Simulation summary

Compound; System; Theory; Remark; Result
amorphous SiO2 with 4.1 OH/nm²; "band of the antisymmetric N-C stretch of CH2 bonded to C and N (mixed with the skeletal bend at CH2 bonded to two C; 2 modes per cell) at the reacting site after the step O-H* + SiMe3(NC4H8) → O-SiMe2(NC4H8)* + CH4, 1.5 nm² cell"; rev-vdW-DF2; "one small patch, and a learned potential made the glass; the product may have lower forms"; mean length of the stretching bonds 1.503 Å
Si(001)-2×1 without spectator adsorbates; band of the Sn-H stretch of SnH bonded to three Si (one mode per cell) at the reacting site before the step H* + H* → H2(g) (at the two atoms of one dimer (Si-H and Sn-H)), 2.4 nm² cell; GGA-PBEsol; -; mean length of the stretching bonds 1.720 Å
β-Si3N4(0001) with surface densities of 6.0 nm⁻² for NH2 and 6.0 nm⁻² for NH; band of the N-H stretch of weakly hydrogen-bonded NH bonded to two Si (one mode per cell) at the reacting site before the step N-H* + Ru(EtCp)(dmpd) → N-Ru(EtCp)* + Hdmpd (dmpd = 2,4-dimethylpentadienyl), 1.5 nm² cell; r2SCAN+rVV10; -; "mean length of the stretching bonds 1.021 Å; Cartesian force constant between the bond's two atoms (along the bond) 38.1 eV/Å²; hydrogen-bond length from H to N 2.24 Å"
amorphous InGaZnO4 with 6.9 OH per nm²; band of the O-H stretch of weakly hydrogen-bonded OH bonded to Ga and In (one mode per cell) at the reacting site before the step O-H* + O-SiH3* → (O)2SiH2* + H2 (earlier: SiH3(NiPr2) binds at O-H and loses NiPr2 as HNiPr2), 1.2 nm² cell; r2SCAN+rVV10; one small patch, and a learned potential made the glass; "mean length of the stretching bonds 0.968 Å; Cartesian force constant between the bond's two atoms (along the bond) 46.3 eV/Å²; hydrogen-bond length from H to H 1.83 Å"